Computed values

When the aqueous [CeF₅(OH)]³⁻ ion (octahedral, one unpaired electron) is calculated with ωB97M-V/SMD//B3LYP-D4 with no outer waters, the smallest Wiberg bond order among the Ce–F bonds is 0.51, the maximum Ce–F Wiberg bond index is 0.52 and the WBO(Ce–OH) is 0.56.
We ran ωB97M-V//ωB97X-D3(BJ) on gaseous Hf(OiPr)2 (name: diisopropoxohafnium) and found that its Hf 5d contribution to the orbital occupied by the extra electron at the optimized anion geometry is 97 % and its root-mean-square orbital radius r_rms of the excess electron (relaxed anion) is 1.6 angstrom.
When tetrakis(tert-butoxo)hafnium adsorbed on a full inhibitor layer of acetylacetone (enol) (bound by Hacac → C5H7O2* + ½ H2; 2.5 per nm²) on bare Ru(0001) (1.57 nm² cell) is calculated with transition-state theory on rev-vdW-DF2//r2SCAN+rVV10 (remark: not checked against measurements; with estimated vibrations), the Arrhenius activation energy Ea,des for desorption of the intact molecule, T = 250 °C is 0.88 eV, the log10 of the molecular desorption rate constant in s⁻¹ at 150 °C is 10.4 and the log10 of the molecular desorption rate constant in s⁻¹ at 250 °C is 12.4.
We ran LAK ΔSCF on r2SCAN geometries on an O atom (bonded to 4 Hf at 2.07 to 2.36 Å; 5.0 Å into the monoclinic HfO2(001) from the electrode's outer plane) in a stack of TaC(001)/monoclinic HfO₂(001)/TaC(001) (remark: atoms' shifts narrowly missed their lab check; one small model of the interface; the oxide's binding energies are probably too high) and found that its binding energy of the oxygen 1s core level from the Fermi energy, calibrated using one experimental line is 531.99 eV.
We ran PBEsol ΔSCF on r2SCAN+rVV10 geometries on a C atom (in C8H11O2Si; bonded to 3 H and O; one of 2 alike) of reacted SiPh(OMe)3 (split into C8H11O2Si (on O) and CH3O (on Si)) on dried amorphous SiO2, with strained, exposed Si and 1.4 free OH per nm² (coverage 0.69 per nm²) (remark: its lab check passed, but had no case like this; one small patch, and a learned potential made the glass; the surface is metastable, as it has a lower form; other products may be lower) and found that its C 1s XPS binding energy referred to the vacuum level of the surface before adsorption and calibrated to a single measured peak is 291.26 eV.
When Heusler Ni2HfAl (Fm-3m) ((111) top surface, current along [10-1], single crystal with fully diffuse surfaces) is calculated with r2SCAN + a Boltzmann size-effect model (remark: not checked against measurements; its bulk resistivity comes from a calculation that missed its lab check), the square-wire resistivity at 295 K and 5 nm linewidth is 60.5 micro-ohm cm, the square-wire resistivity at 295 K and 10 nm linewidth is 49.1 micro-ohm cm and the square-wire resistivity at 295 K and 20 nm linewidth is 43.6 micro-ohm cm.
When polar orthorhombic ZrO₂ (S.G. 29, Pca21), 3.12% O site vacancies, uncompensated ((001) film under 0% biaxial epitaxial strain, Zr₃₂O₆₂ cell) is calculated with LDA (remark: not checked against measurements), the unit-cell dimension a is 5.212 angstrom, the lattice parameter b is 5.017 angstrom and the c-axis length is 5.008 angstrom.
When P21/c-phase Hf₀.₅Zr₀.₅O₂ with 6.25% of cation sites Y, 3.12% of cation sites Ce and 1.56% of O sites vacant to compensate charge (zero stress, one Zr₁₅Hf₁₄Y₂CeO₆₃ special quasirandom structure (SQS)) is calculated with LDA (remark: not checked against measurements), the theoretical bandgap (counting any defect levels) is 2.0 eV.
When the appearance of Cl⁺ from gaseous ZrH₂Cl under electron impact (co-products: ZrH₂ + 2 e⁻) is calculated with PBE0-D3(BJ)//ωB97X-D3(BJ) (remark: not checked against measurements; a structure keeps a stray imaginary mode), the thermodynamic threshold (T = 0 K) is 18.22 eV.
We ran PBEsol (partly with r2SCAN force constants) + T-matrix and Boltzmann transport on Wᵢ in diamond cubic silicon (Fd3̄m, cubic) (charge state 0, 1×10²⁰ defects per cm³) (remark: the same calculation in r2SCAN missed its lab check; from a small supercell, whose images affect the defect strongly) and found that its decrease in the lattice contribution to the thermal conductivity at 300 K is 69 % and its increase in inverse thermal conductivity at 300 K is 17 m K/kW.
When C14 Os₂Y (after r2SCAN structural relaxation) is calculated with HSE06 + Boltzmann transport with a constant mean free path (remark: not checked against measurements), the orbital contribution to the transverse MR ratio (3-axis avg., B·λ = 100 T·nm) is 1.6 %, the orbital contribution to the transverse MR ratio (3-axis avg., B·λ = 1000 T·nm) is 47 %, the ordinary (orbital) longitudinal magnetoresistance averaged over three axes at a field–mean-free-path product of 100 T nm is 0.60 % and the ordinary (orbital) longitudinal magnetoresistance averaged over three axes at a field–mean-free-path product of 1000 T nm is 13 %.
When the etch step *Mo + *Cl → MoCl(g) (the Mo is an adatom, and takes Cl from the terrace) on Cl-covered Mo(110) (0.9 Cl atoms per nm² on the terrace) (A = 1.12 nm² per surface cell) is calculated with transition-state theory on rev-vdW-DF2//r2SCAN+rVV10 (remark: not checked against measurements; a higher saddle may lie on the way; the products lie above the transition state), the log10[k(25 °C)/s⁻¹] for crossing the barrier is 3.1, the log10[k(250 °C)/s⁻¹] for crossing the barrier is 7.3 and the log10[k(600 °C)/s⁻¹] for crossing the barrier is 9.5.
When the gas-phase dissociative ionization e⁻ + Zr(NEtMe)4 → Zr(NEtMe)3 + NEtMe⁺ (rearranged) + 2 e⁻ is calculated with r2SCAN-D4//ωB97X-D3(BJ) (remark: not checked against measurements), the thermodynamic threshold (T = 0 K) is 8.90 eV.
We ran r2SCAN+rVV10 on the reaction SiHCl3(g) → SiHCl2* + Cl* (dissociative adsorption) at the two atoms of one dimer (bare Ge and bare Ge) on otherwise Cl-passivated Ge(001)-2×1 surface (lateral cell area of 2.56 nm²) (remark: this method missed its lab check on barriers) and found that its activation barrier relative to the adsorbed state is 0.69 eV, its energy of the transition state above the separated reactants is 0.01 eV, its barrier for the reverse reaction is 1.35 eV and its energetic span of the reaction path (largest rise from any state to a later one) is 0.69 eV.
When V_S near the a-HfO₂/1L-WS₂ interface (1.5 Å inside the 1L-WS₂ from interface 2, site with 3 bonds to W) is calculated with r2SCAN+rVV10 (remark: one site in one model; shallow levels aren't counted), the stable defect charge at EF = EV of 1L-WS₂ is 0.00 e and the net charge of the most stable defect state when the Fermi level is aligned with the CBM of the WS₂ monolayer is -1 e.
We ran ωB97M-V/SMD//B3LYP-D4 with no outer waters on the aqueous conversion of [Zr(HPO4)(OH)2(H2O)3] (pentagonal bipyramidal, singlet, ligand bound by 2 phosphoryl O, protonated at phosphoryl O) to [Zr(H2PO4)(OH)3(H2O)2] (octahedral, singlet, ligand bound by 1 phosphoryl O, protonated at phosphoryl O ×2) (balanced by liquid water; ligand, in any protonation state: phosphate) (remark: not checked against measurements) and found that its ΔG°(25 °C) is 0.2 kJ/mol.
When scission of surface-bound Rh(CH₂CHCH₂)₃ into surface-bound Rh(CH₂CHCH₂)₂ and CH₂CHCH₂ on Rh(111) predosed with O to 5.1 atoms/nm² (lateral cell area: 1.57 nm²) is calculated with RPBE//rev-vdW-DF2 (remark: the clean surface was searched harder than the layer; only an estimate, as no saddle converged; the clean surface's value is doubtful), the ΔΔE_TS (covered − clean, each vs. gas phase) is 0.12 eV.
We ran B2GP-PLYP-D3(BJ)//ωB97X-D3(BJ) on the gas-phase dissociation MoCp(CO)2(NO) → MoCp(CO)(NO) + CO (remark: not checked against measurements) and found that its energy required to break the bond at T = 0 K is 2.32 eV.
We ran optB86b-vdW on r2SCAN geometries on Wᵢ diffusion in tetragonal N₃Ta₄ (I4/mmm, tetragonal) (ordered alloy) (remark: not checked against measurements) and found that its barrier to migration parallel to the (001) plane is 2.49 eV, its activation energy for migration in three dimensions is 2.85 eV and its transition-state solution energy of W, highest saddle, vs. elemental bulk W is 11.30 eV.
We ran RPBE on alpha-titanium aluminum carbide 312 (remark: not checked against measurements) and found that its ρλ along the a axis at constant λ is 14.9 ×10⁻¹⁶ Ω m², its ρλ along the c axis at constant λ is 64.8 ×10⁻¹⁶ Ω m² and its ρλ averaged over directions at constant λ is 20.1 ×10⁻¹⁶ Ω m².
When Co(Ga) in monoclinic InGaZnO₄ (IGZO) (P2/m, monoclinic) (Ga and Zn ordered in rows, charge 0, spin 2, about Cs symmetry, nucleus: O with 1 Co at 1.98 Å and 3 In at 2.20 to 2.22 Å, 1.98 Å from the atom with the most spin) is calculated with HSE06, the ¹⁷O A-tensor eigenvalue of smallest magnitude is -10.6 MHz, the ¹⁷O HFC principal value Aii (second largest in magnitude) is -13.1 MHz, the ¹⁷O HFC principal value Aii (greatest in magnitude) is -23.0 MHz and the core correction A1c to the ¹⁷O Fermi-contact hyperfine coupling is 3.99 MHz.
When the reaction O-H* + MoO2Cl2 → O-MoO2Cl* + HCl at a full inhibitor layer of acetylacetone (enol) (bound by Hacac + OH* → C5H7O2* + H2O; 3.3 per nm²), less one molecule per cell, on a-HfO₂ (6.7 OH/nm²) (slab cell with a surface area of 1.19 nm²) is calculated with optB88-vdW//r2SCAN+rVV10 (remark: not checked against measurements; from a constrained structure, not a true saddle; one patch of a glass that a learned potential made; the products lie above the transition state), the saddle-point energy relative to the isolated reactants is -0.91 eV and the TS energy on the inhibited surface relative to that on the uninhibited surface, each at its best site is 0.05 eV.
When cubic Ga₃Lu (Pm3̄m, cubic) (after r2SCAN structural relaxation) is calculated with LAK, the ballistic conductance per unit area across the (001) plane is 0.813 ×10¹⁵ S/m², the ballistic conductance per unit area across the (110) plane is 0.813 ×10¹⁵ S/m² and the ballistic conductance per unit area across the (111) plane is 0.797 ×10¹⁵ S/m².
When an O vacancy with added NH near the interface of amorphous SiO2 on amorphous InGaZnO4 (model 2) (5.7 Å into the amorphous SiO2 from interface 1) is calculated with HSE06 (remark: one site in one model; shallow levels aren't counted), the only stable charge state within the gap of amorphous InGaZnO₄ is 0.00 e.